Simulation summary

Compound & Symmetry & System & Theory & Remark & Substitution energy [eV] \\
\hline
V5S8 & C2/m & Ru substituting for V (site 1 of 3), 1 in 10 & HSE06 & doubtful: it includes the strain energy of another functional's geometry & 1.62 \\
PtNbSi & Pnma & iridium substitutional on platinum, substituted fraction x = 1/8 & HSE06 & doubtful: it includes the strain energy of another functional's geometry & -0.25 \\
gamma′-Co$_{3}$Ta & - & bismuth substitutional on tantalum, substituted fraction x = 1/8 & optPBE-vdW & - & 3.11 \\
V$_{2}$Y$_{2}$O$_{7}$ & Fd-3m & tantalum substitutional on vanadium, substituted fraction x = 1/8 & PBEsol & - & -1.99 \\
In5GaP6 & P1 & Si substituting for P (site 2 of 3), 1 in 18 & MACE-MPA-0 (machine-learned potential) & - & 1.10 \\
AuIr$_{3}$Y$_{2}$Si$_{4}$ & C222 & arsenic substitutional on silicon (site 2 of 3), substituted fraction x = 1/12 & r2SCAN & doubtful: it includes the strain energy of another functional's geometry & 0.67 \\
ordered Cd$_{0.2}$Zn$_{0.8}$Se$_{0.2}$Te$_{0.8}$ & Cm & antimony substitutional on cadmium, substituted fraction x = 1/5 & MACE-MPA-0 (machine-learned potential) & - & 2.04 \\
Hg$_{2}$Cd$_{4}$Se$_{3}$Te$_{3}$ & P3m1 & antimony substitutional on mercury (next to 1 Se and 3 Te), substituted fraction x = 1/6 & PBEsol & doubtful & 1.57 \\
ordered VPtS$_{1.5}$Se$_{2.5}$ & Cm & tellurium substitutional on sulfur (site 2 of 3), substituted fraction x = 1/6 & rVV10 & doubtful: it relaxed to a cell whose proportions differ from the given one's by over 8% & 0.87 \\
Sr$_{7}$H$_{12}$Cl$_{2}$ & P-6 & sodium substitutional on strontium (3-fold site), substituted fraction x = 1/14 & r2SCAN & - & 3.85 \\
CaSiN2 & I-42d & Sb substituting for Si, 1 in 16 & OFR2 & doubtful: it includes the strain energy of another functional's geometry & 5.88 \\
Sc$_{2}$C & P-3m1 & antimony substitutional on scandium, substituted fraction x = 1/18 & rSCAN & doubtful: it includes the strain energy of another functional's geometry & 1.75 \\
Y3Au2Al3 & P31m & Pd substituting for Au, 1 in 6 & HSE06 & doubtful: it includes the strain energy of another functional's geometry & -0.49 \\
SnGe$_{6}$ & P-1 & aluminum substitutional on tin, substituted fraction x = 1/4 & HSE06 & doubtful: it includes the strain energy of another functional's geometry & 0.05 \\
B2 InY & - & tantalum substitutional on yttrium, substituted fraction x = 1/16 & r2SCAN+D3(BJ)-ATM+SOC & - & 3.04 \\
Ba2IrO4 & I4/mmm & Lu substituting for Ba, 1 in 10 & r2SCAN+D3(BJ) & - & -1.07 \\
AlIn$_{2}$N$_{3}$ & P6$_{3}$mc & germanium substitutional on aluminum, substituted fraction x = 1/8 & r2SCAN & doubtful & 3.21 \\
HfTa2TiSe8 & - & I substituting for Se (site 1 of 8) in a sheet, 1 in 32 & MACE-MPA-0 (machine-learned potential) & - & -0.06 \\
Ag$_{3}$NO$_{3}$Se & R3c & manganese substitutional on silver, substituted fraction x = 1/12 & PBEsol & - & -0.61 \\
ZnMo$_{3}$ & Pm-3n & cadmium substitutional on zinc, substituted fraction x = 1/8 & r2SCAN & - & 1.35 \\
SrSi2-type BaSi$_{2}$ & - & strontium substitutional on barium, substituted fraction x = 1/16 & r2SCAN+D3(BJ)-ATM & - & 0.05 \\
InAu$_{2}$Sr & R-3m & cadmium substitutional on indium, substituted fraction x = 1/8 & PBEsol & - & 0.14 \\
Nb$_{5}$Ge$_{2}$Sb & Fmmm & arsenic substitutional on antimony, substituted fraction x = 1/4 & TM & doubtful: it includes the strain energy of another functional's geometry & -0.64 \\
PbFrSb & C2/m & tin substitutional on antimony, substituted fraction x = 1/12 & HSE06 & doubtful: it includes the strain energy of another functional's geometry & 0.86 \\